Task: estimate the r²SCAN result for indium arsenide [#216] (pulled along [100] under a steady isostatic pressure of 8 GPa, otherwise free to deform, stress and strain zeroed after pressurization).
Answer: enthalpy change ΔH at a tensile strain of 15% 104.1 meV per atom and enthalpy change ΔH at a tensile strain of 17.5% 144.4 meV per atom

Q: What does r²SCAN give for aluminum arsenide [#216] (shear plane (111), shear direction [11-2], constant isotropic confining pressure 4 GPa, all other stresses relaxed, stress and strain zeroed after pressurization)?
A: The enthalpy per atom relative to the unsheared state at a shear strain of 21% is 82.4 meV per atom, the enthalpy per atom relative to the unsheared state at a shear strain of 24.5% is 107.0 meV per atom, the enthalpy per atom relative to the unsheared state at a shear strain of 28% is 133.4 meV per atom, the enthalpy per atom relative to the unsheared state at a shear strain of 31.5% is 161.2 meV per atom, the enthalpy per atom relative to the unsheared state at a shear strain of 35% is 189.6 meV per atom and the enthalpy per atom relative to the unsheared state at a shear strain of 38.5% is 218.3 meV per atom.